Calculated properties

DFT-HSE06 run on tetragonal TiBaO3, Pt_Ba defect (remark: the perfect host is probably unstable at 0 K) finished: shortest Pt–O bond length, q = +6 = 1.93 angstrom, displacement of Pt from the lattice site in charge state +6 = 0.94 angstrom, shortest Pt–O bond length, q = +5 = 1.93 angstrom, displacement of Pt from the lattice site in charge state +5 = 0.91 angstrom, shortest Pt–O bond length, q = +1 = 1.92 angstrom, displacement of Pt from the lattice site in charge state +1 = 1.44 angstrom
DD-RSH-CAM run on ferroelectric NbLiO3 (R3c, No. 161), Pt_Nb defect (remark: this charge state isn't settled) finished: shortest Pt–O bond length, q = +4 = 1.94 angstrom, displacement of Pt from the lattice site in charge state +4 = 0.20 angstrom, shortest Pt–O bond length, q = +3 = 1.93 angstrom, displacement of Pt from the lattice site in charge state +3 = 0.24 angstrom, shortest Pt–O bond length, q = +2 = 1.94 angstrom, displacement of Pt from the lattice site in charge state +2 = 0.27 angstrom